Simulation summary

With r2SCAN, we obtain for an O atom (bonded to 2 In and 2 Ga at 1.89 to 2.25 Å) in InGaZnO4 (amorphous, quench rate = 270 K/ps) (sample 2, generated by quenching, no defect introduced) (remark: such values missed their lab check; a learned potential made the glass) a NQCC C_Q for ¹⁷O of 2.84 MHz and an electric-field-gradient (EFG) asymmetry η of 0.24.
Calculations on an O atom (bonded to 2 Ga and 2 Zn at 1.87 to 2.17 Å) in In-Ga-Zn oxide (amorphous, 1:2:1 metal atomic ratio) (sample 2, generated by quenching, no defect introduced) with r2SCAN (remark: such values missed their lab check; a learned potential made the glass) yield a NQCC C_Q for ¹⁷O of 3.09 MHz and an electric-field-gradient (EFG) asymmetry η of 0.87.
Calculations on an O atom (bonded to 3 In and 1 Ga; 2.91 Å from the defect) at interstitial H (charge -1; as a hydroxyl; nearest metals Ga at 2.4 Å, Ga at 2.7 Å, In at 2.7 Å, Ga at 2.8 Å and Ga at 3.1 Å) in In-Ga-Zn oxide (amorphous, 2:1:1 metal atomic ratio) with r2SCAN (remark: such values missed their lab check; a learned potential made the glass; the structure isn't a minimum in HSE06; it may ionize in a larger cell; metals trap two of the electrons, and in HSE06 such forms are almost never as stable as charge +1) yield a NQCC C_Q for ¹⁷O of 2.52 MHz and an electric-field-gradient (EFG) asymmetry η of 0.88.
With HSE06 on r²SCAN geometries, we obtain for an O atom (bonded to 3 In and 1 Ga; 2.98 Å from the defect) at an O vacancy (charge 0; the missing O was bonded to 1 In and 2 Ga; nearest metals Ga at 1.5 Å, In at 1.7 Å, Ga at 2.9 Å, In at 3.0 Å and Zn at 3.2 Å) in In-Ga-Zn oxide (amorphous, 4:2:3 metal atomic ratio) (remark: such values missed their lab check; a learned potential made the glass) a NQCC C_Q for ¹⁷O of 1.66 MHz.